{"formula": "orthorhombic BeSiAsP", "sg": "Pmm2", "xc": "LAK", "density [g/cm³]": 3.28}
{"formula": "hexagonal CdCN2 (cadmium cyanamide)", "sg": "P6_3/mmc", "xc": "r²SCAN", "density [g/cm³]": 4.79, "energy above competing phases [meV/atom]": 8, "cohesive energy [eV/atom]": 4.58}
{"formula": "monoclinic LiAuI4", "sg": "P2_1/c", "xc": "r2SCAN+rVV10", "density [g/cm³]": 5.93, "energy above competing phases [meV/atom]": -16, "cohesive energy [eV/atom]": 2.38}
{"formula": "Ba4Cd", "sg": "I4/mmm", "xc": "r²SCAN", "density [g/cm³]": 3.99}
{"formula": "V4OsSi3", "sg": "P-4m2", "xc": "r²SCAN", "density [g/cm³]": 7.80, "energy above competing phases [meV/atom]": 121, "cohesive energy [eV/atom]": 5.57, "states at Fermi level [per eV per atom]": 0.92}
{"formula": "monoclinic Ti2SnO6", "sg": "C2/c", "xc": "r²SCAN", "density [g/cm³]": 5.15, "energy above competing phases [meV/atom]": 20, "cohesive energy [eV/atom]": 6.12}
{"formula": "brucite (magnesium dihydroxide)", "xc": "rev-vdW-DF2", "density [g/cm³]": 2.38, "energy above competing phases [meV/atom]": -16, "lab value": "density = 2.36 g/cm³ (brucite)"}
{"formula": "cubic MoTcSb", "sg": "F-43m", "xc": "r²SCAN", "density [g/cm³]": 9.15, "cohesive energy [eV/atom]": 4.78, "states at Fermi level [per eV per atom]": 0.19}